Calculations on the aqueous [Y(NO₃)(H₂O)₇]²⁺ ion (capped square antiprismatic, singlet, ligand bound by 2 O; ligand, in any protonation state: nitrate) with ωB97M-V/SMD//B3LYP-D4 with no outer waters yield an intrinsic atomic orbital charge on Y of 1.45 e, an intrinsic atomic orbital charge on the NO3 ligand of -0.68 e, a mean intrinsic atomic orbital charge per water ligand of 0.18 e and an intrinsic atomic orbital charge on the most positive H of 0.435 e. With r²SCAN+rVV10, we obtain for Sn-doped anatase TiO₂ (4 Sn replacing Ti per 8 f.u.) (stress-free P2221 structure, one SQS configuration) (remark: not checked against measurements) a mean bond length of Sn of 2.042 Å, an effective coordination number of Sn of 5.9, a mean bond length of Ti of 1.963 Å and an effective coordination number of Ti of 6. With LAK on r²SCAN geometries, we obtain for an O atom (bonded to 1 In and 3 Ga; 2.47 Å from the defect) at an O vacancy (charge 0; the missing O was bonded to 1 In and 3 Ga; nearest metals In at 1.8 Å, Ga at 1.9 Å, Ga at 2.3 Å, Ga at 2.3 Å and Ga at 3.2 Å) in a-In-Ga-O (cation ratio In:Ga = 1:2) (remark: such values missed their lab check; a learned potential made the glass) a quadrupole coupling C_Q of ¹⁷O of 2.66 MHz. Calculations on an O atom (bonded to 4 Zn; 3.13 Å from the defect) at an O vacancy holding one H (charge -1; as H on metal; the missing O was bonded to 1 In and 3 Zn; nearest metals In at 1.4 Å, Zn at 1.8 Å, Zn at 2.1 Å, Zn at 2.7 Å and Zn at 3.3 Å) in amorphous In-Zn oxide (In:Zn = 1:3) with LAK on r²SCAN geometries (remark: such values missed their lab check; a learned potential made the glass; it may ionize in a larger cell; metals trap two of the electrons, and in HSE06 such forms are almost never as stable as charge +1) yield a quadrupole coupling C_Q of ¹⁷O of -2.14 MHz. With r2SCAN meta-GGA, we obtain for Al in Fm-3m (under a constant hydrostatic pressure of 8 GPa, in shear on (111) along [11-2], other stresses relaxed, stress and strain counted from the hydrostatic state) (remark: past the first instability in r2SCAN) a distance between the Al-Al neighbours that the load stretches most (at 17.5% shear strain) of 3.018 Å, a distance between the Al-Al neighbours that the load stretches most (at 21% shear strain) of 3.079 Å and a distance between the Al-Al neighbours that the load stretches most (at 24.5% shear strain) of 3.137 Å. With ωB97X-D3(BJ), we obtain for gaseous Ir(NH2)3⁻ (doublet, anion of: triamidoiridium) a Hirshfeld charge on the Ir atom of -0.09 e, a least positive Hirshfeld charge on one amido ligand of -0.31 e, a most positive Hirshfeld charge on one amido ligand of -0.29 e, a Hirshfeld spin population on the Ir atom of 0.74, a lowest Hirshfeld spin population on one amido ligand of 0.04 and a highest Hirshfeld spin population on one amido ligand of 0.11. With HSE06-D3(BJ)//r²SCAN+rVV10, we obtain for the etch step (*O)2SiF2 + H2O(g) → (*O)SiF2(OH) + *OH (H2O breaking the Si-O back bond) on α-quartz SiO₂(0001) surface with 9.7 F atoms/nm² (1.44 nm² surface cell) (remark: not checked against measurements) an adsorption energy before reaction (negative if bound) of -0.28 eV and a reaction energy (from the separated reactants to the product) of -0.11 eV. Calculations on a 4-atom Au cluster on bare wurtzite ZnO(10-10) (unreacted with the surface) with DFT (PBEsol) (remark: the same calculation in r2SCAN+rVV10 missed its lab check; a larger cell may hold a lower, longer shape) yield an energy of the heaped or upright form less the flat-lying form of 0.12 eV. Calculations on polar orthorhombic (Pca21) HfO₂ with Co on 3.12% of the cation sites and compensating vacancies on 1.56% of the O sites (σ = 0, single SQS configuration, Hf₃₁CoO₆₃) with DFT (PBEsol) (remark: not checked against measurements) yield a lattice constant a of 5.221 Å, a lattice constant b of 5.014 Å and a lattice constant c of 5.051 Å. With ωB97M-V/SMD//B3LYP-D4, we obtain for the aqueous cleavage of the Ga-O bond of Ga(OH)2(H2O)-OSi(OH)3 (a cluster model of a silicate of Ga) by HF2⁻ (3 further explicit waters, etchant at 1 mol/L, a path on which the metal first binds the new group) (remark: this method missed its lab check; includes the metal's uptake of water; the metal may hold too few waters; forms with a further bridge, which can be much lower, were left out) an electronic energy of the reactant complex relative to the separated reactants of -92.6 kJ/mol, an electronic energy of the first transition state relative to the separated reactants (Ga-F forms and H transfer) of -74.3 kJ/mol, an electronic energy of the first intermediate relative to the separated reactants (with the bond whole and a new group other than water on the metal) of -118.7 kJ/mol, an electronic energy of the second transition state relative to the separated reactants (Ga-F forms) of -84.4 kJ/mol, an electronic energy of the second intermediate relative to the separated reactants (with the bond whole and a new group other than water on the metal) of -129.5 kJ/mol and an electronic energy of the third transition state relative to the separated reactants (H transfer) of -81.4 kJ/mol. With ωB97X-D3(BJ), we obtain for the reactant complex of the gas-phase reaction Ru(C2H5)Cp(CO)2 + Si(OH)4 → Ru(OSi(OH)3)(C2H5)(CO)2 + CpH (singlet; second reactant: a molecular model of a silanol, in a model with no Si-H; surface modeled: silica) an entropy at 298 K and 1 bar relative to the separated reactants of -169.1 J/(mol K) and a total Hirshfeld charge on the first reactant's atoms of 0.06 e. Calculations on aqueous [Ni(NH3)2(OH)(H2O)3]⁺ (octahedral, triplet) with ωB97M-V/SMD//B3LYP-D4 with no outer waters yield an intrinsic atomic orbital charge on Ni of 1.35 e, a mean intrinsic atomic orbital charge per ammonia ligand of 0.13 e, a mean intrinsic atomic orbital charge per water ligand of 0.04 e, an intrinsic atomic orbital charge on the hydroxide ligand of -0.75 e, an intrinsic atomic orbital charge on the most positive H of 0.429 e and a spin population on Ni of 1.75.